ordered ZrPtGa0.5Al0.5 (P-6m2, hexagonal) | TM | density of states within about 0.4 eV of the Fermi energy: 0.673 states/eV per atom
BaPt2Zn4 (P42/mnm, tetragonal) | r²SCAN+SOC | density of states within about 0.4 eV of the Fermi energy: 0.282 states/eV per atom
CaLa2Ir (R3m, rhombohedral), Sr atom occupying a La lattice site (site 1 of 2), on 1 of 14 sublattice sites | vdW-DF3-opt1 | density of states within about 0.4 eV of the Fermi energy: 0.999 states/eV per atom
Ta4MnSi (P4/mcc, tetragonal) | TASK | density of states within about 0.4 eV of the Fermi energy: 0.850 states/eV per atom
LaNiO3 (R-3c) | DFT (LDA) | density of states within about 0.4 eV of the Fermi energy: 0.484 states/eV per atom | largest on-site spin moment: 0.000 μ_B
Sc3TlB (R-3m, rhombohedral), C atom occupying a B lattice site, on 1 of 7 sublattice sites | SOGGA | density of states within about 0.4 eV of the Fermi energy: 0.902 states/eV per atom
MoWSe6 (Amm2) | GFN1-xTB (tight binding) | density of states within about 0.4 eV of the Fermi energy: 0.394 states/eV per atom | highest Γ-point phonon frequency of the simulation cell: 395.0 cm^-1 | formation energy referenced to the Cmcm phases of MoSe3 and WSe3: -5.547 meV/atom
RuNi3Al4 (Cmmm, orthorhombic), Co atom occupying a Ru lattice site, on 1 of 4 sublattice sites | HSE03 | density of states within about 0.4 eV of the Fermi energy: 0.332 states/eV per atom
In3NPSb (Cm, monoclinic), neutral vacant Sb site (site 2 of 2), 36-atom supercell | DFT-PBEsol | density of states within about 0.4 eV of the Fermi energy: 0.170 states/eV per atom
ordered Sn0.4Ge0.6 (Cm, monoclinic), neutral interstitial O atom, 30-atom supercell | DFT-PBEsol | density of states within about 0.4 eV of the Fermi energy: 0.094 states/eV per atom
Ba4Ca5 (I4/mmm), neutral Ca vacancy (next to 6 Ba and 6 Ca), 27-atom cell | DFT-PBEsol | density of states within about 0.4 eV of the Fermi energy: 1.523 states/eV per atom
RhPtNiAl3 (P4mm, tetragonal) | DFT-r2SCAN | density of states within about 0.4 eV of the Fermi energy: 0.366 states/eV per atom
CaMg8 (I4/mmm), Cd substituting for Mg (next to 1 Ca and 11 Mg), 1 in 24 | optB86b-vdW | density of states within about 0.4 eV of the Fermi energy: 0.485 states/eV per atom
HfNi2Si2 (I4/mmm) | vdW-DF3-opt2 | density of states within about 0.4 eV of the Fermi energy: 0.546 states/eV per atom
VPdNi4 (F-43m, cubic), neutral interstitial N atom, 24-atom supercell | BEEF-vdW | density of states within about 0.4 eV of the Fermi energy: 1.047 states/eV per atom
HfTi4Mo3Si8 (Pmm2, orthorhombic), In atom occupying a Si lattice site (site 2 of 4), on 1 of 16 sublattice sites | DFT (LDA) | density of states within about 0.4 eV of the Fermi energy: 0.609 states/eV per atom